Computed values

Task: estimate the optB88-vdW on rev-vdW-DF2 geometries result for an ordered monolayer of the carboxylic acid C7H6O2 (R-COOH → RCOO* + ½ H2, R = phenyl) on bare Cu(111) (5.21 molecules per nm², 2 per cell) (remark: not checked against measurements; noisy by about 0.05 eV).
Answer: work function of the bare surface 5.08 eV